Calculated properties

Within LAK on r²SCAN geometries, an O atom (bonded to 1 In, 1 Ga and 1 Zn; 2.89 Å from the defect) at an O vacancy holding two H (charge 0; as two H on metals; the missing O was bonded to 2 Ga and 2 Zn; nearest metals Ga at 1.8 Å, Zn at 2.1 Å, Ga at 2.7 Å, Zn at 2.7 Å and Zn at 3.6 Å) in low-density a-InGaZnO₄ (ρ = 5.24 g/cm³) (remark: such values missed their lab check; a learned potential made the glass; includes a lasting rearrangement of the glass) is found to have a ¹⁷O QCC (C_Q) of 3.08 MHz.